At the DFT (PBEsol) level, wurtzite ZnS ((11-20)-plane biaxial strain: +3%, cell clamped out of plane) shows a lowest optical phonon at the zone centre (negative if imaginary) of 73.73 cm⁻¹. According to PET-OMat-S (machine-learned potential), Mo3Se2S2 (#12) has a bulk modulus of 105 GPa. According to DFT (PBEsol), HgMg3S4 (#160) has a volume of 23.3 Å³ per atom. At the HSE06 hybrid DFT level, Mg2SnSe4 (#227) (+0.8% (001) biaxial strain) shows a theoretical band gap of 0.47 eV.